DFT (PBEsol) gives chlorine incorporated on the oxygen sublattice (Cl<sub>O</sub>) (next to 2 Ti) in ordered PbZr<sub>0.5</sub>Ti<sub>0.5</sub>O<sub>3</sub> [Pmm2] (site fraction 1/24) a substitution energy E<sub>sub</sub> of 2.77 eV. DFT (PBEsol) gives F substituting for N in Ti3CN2 [P-3m1] (1 in 8) (remark: doubtful: it includes the strain energy of another functional's geometry) a substitution energy E<sub>sub</sub> of -0.09 eV. DFT (PBEsol) gives Se substituting for Te (4-fold site) in a sheet of LaTe3 (1 in 24) (remark: doubtful: the cells may differ in a second way, such as a distortion that only some of them made, so their differences needn't come from the stated change) a substitution energy E<sub>sub</sub> of -0.86 eV. DFT (r2SCAN) predicts that sulfur incorporated on the phosphorus sublattice (S<sub>P</sub>) in In<sub>4</sub>N<sub>3</sub>P [P-43m] (site fraction 1/4) (remark: doubtful) has a substitution energy E<sub>sub</sub> of -1.36 eV. DFT (PBEsol) gives Nb substituting for Sn in Cs2SnBrI5 [I4mm] (1 in 4) a substitution energy E<sub>sub</sub> of -0.72 eV. DFT (PBE) gives lead incorporated on the indium sublattice (Pb<sub>In</sub>) (site 1 of 2) in ordered In<sub>0.4</sub>Ga<sub>0.4</sub>Al<sub>0.2</sub>P [Cm] (site fraction 1/6) (remark: doubtful: it includes the strain energy of another functional's geometry) a substitution energy E<sub>sub</sub> of 1.69 eV. DFT (LDA) gives nitrogen incorporated on the sulfur sublattice (N<sub>S</sub>) in MoTiS<sub>2</sub>Te<sub>2</sub> [P-6m2] (site fraction 1/8) (remark: doubtful: it includes the strain energy of another functional's geometry) a substitution energy E<sub>sub</sub> of 1.41 eV. RPBE gives indium incorporated on the cadmium sublattice (In<sub>Cd</sub>) in zincblende cadmium selenide (site fraction 1/16) (remark: doubtful: it includes the strain energy of another functional's geometry) a substitution energy E<sub>sub</sub> of 0.64 eV.